wurtzite GaN (P6₃mc), Li-for-Ga substitution neighboring a Sc-for-Ga substitution, charge 0, spin 1, about Cs symmetry, nucleus: Ga with 4 N at 1.93 to 1.95 Å, 1.95 Å from the atom with the most spin, mean of 2 alike / PBEsol on HSE06 geometries / quadrupole coupling eQVzz/h of ⁶⁹Ga: 10.2 MHz / net spin on the atom (in its Voronoi cell): 0.000 electrons